Calculated properties

At the r²SCAN+D4 level, W26S53 (P1) shows an ionisation energy of a free-standing layer of 5.95 eV, a vacuum level offset ΔE_vac between the two sides of an isolated layer of 0.14 eV, a calculated bandgap difference ΔEg (isolated layer minus bulk crystal) of 0.48 eV, an areal magnetization of an isolated monolayer of 0 μB per nm² and an energy per unit area required to peel a layer from the bulk of 15.5 meV Å⁻².
According to r²SCAN+rVV10, CsAlSn4S10 (P-1) has an ionisation energy of a free-standing layer of 7.17 eV, a vacuum level offset ΔE_vac between the two sides of an isolated layer of 0.00 eV, a calculated bandgap difference ΔEg (isolated layer minus bulk crystal) of 0.05 eV, an areal magnetization of an isolated monolayer of 0 μB per nm² and an energy per unit area required to peel a layer from the bulk of 16.3 meV Å⁻².
At the r²SCAN+rVV10 level, KYSn4S10 (C2/m) shows an ionisation energy of a free-standing layer of 7.29 eV, a vacuum level offset ΔE_vac between the two sides of an isolated layer of 0.00 eV, a calculated bandgap difference ΔEg (isolated layer minus bulk crystal) of 0.17 eV, an areal magnetization of an isolated monolayer of 0 μB per nm² and an energy per unit area required to peel a layer from the bulk of 15.9 meV Å⁻².
According to r²SCAN+rVV10, Ge3TaSb23Se43 (R3) has an ionisation energy of a free-standing layer of 5.76 eV, a vacuum level offset ΔE_vac between the two sides of an isolated layer of 0.21 eV, a calculated bandgap difference ΔEg (isolated layer minus bulk crystal) of 0.02 eV, an areal magnetization of an isolated monolayer of 0 μB per nm² and an energy per unit area required to peel a layer from the bulk of 2.6 meV Å⁻².